Computed values

revPBE gives orthorhombic TaZrSi2 [Pmm2, orthorhombic] (remark: doubtful: it includes the strain energy of another functional's geometry) an E_form of -0.36 eV per atom.
PET-OMAD-S (machine-learned potential) gives monoclinic GaIn3N3Sb [Pm, monoclinic] an E_form of 0.16 eV per atom.